Within DFT-r2SCAN, Rh3Te4 (C2/m, no. 12) (with the lattice vectors of Ti3Te4) is found to have an average nearest-neighbor distance of 2.684 Å and a Rh-site bond distance averaged over the first neighbor shell of 2.992 Å.

InSb4Te7 (P-3m1) (+1.6% biaxial strain in the (0001) plane, other dimensions held) was studied in r²SCAN+D3(BJ), where its average nearest-neighbor distance equals 3.053 Å, its shortest Te–neighbor distance in the first coordination shell equals 3.018 Å and its maximum distance from Te to its first-shell neighbors equals 3.195 Å.

Within DFT-r2SCAN, Sr8AuN4 (R-3m, no. 166) (under +2.4% shear between [11-20] and [0001]) is found to have an average nearest-neighbor distance of 2.645 Å, a shortest Sr–neighbor distance in the first coordination shell of 2.597 Å and a maximum distance from Sr to its first-shell neighbors of 2.628 Å.

PtMo2Se2Te4 (P-6m2, no. 187) (+2% (0001) biaxial strain, out-of-plane dimension fixed) was studied in r²SCAN+rVV10, where its average nearest-neighbor distance equals 2.679 Å, its shortest Te–neighbor distance in the first coordination shell equals 2.742 Å and its maximum distance from Te to its first-shell neighbors equals 2.742 Å.

DyAgCu4 (F-43m, no. 216) (+2% (111) biaxial strain, out-of-plane dimension fixed) was studied in DFT-PBEsol, where its average nearest-neighbor distance equals 2.631 Å, its shortest Ag–neighbor distance in the first coordination shell equals 2.910 Å and its maximum distance from Ag to its first-shell neighbors equals 3.095 Å.

Within DFT-PBEsol, Fe3Ir8 (C2/m, no. 12) (under +3.38% shear between [001] and [010]) is found to have an average nearest-neighbor distance of 2.604 Å, a shortest Fe–neighbor distance in the first coordination shell of 2.585 Å and a maximum distance from Fe to its first-shell neighbors of 2.712 Å.

CaLa2TiO6 (R-3) (on the lattice of CaLa2ZrO6) was studied in DFT-HSE06, where its average nearest-neighbor distance equals 2.126 Å and its average Ti-site bond length (6 nearest neighbors) equals 2.008 Å.

NbCoCu4 (F-43m) (+3% biaxial strain in the (001) plane, other dimensions held) was studied in DFT-r2SCAN, where its average nearest-neighbor distance equals 2.506 Å, its shortest Nb–neighbor distance in the first coordination shell equals 2.781 Å and its maximum distance from Nb to its first-shell neighbors equals 2.938 Å.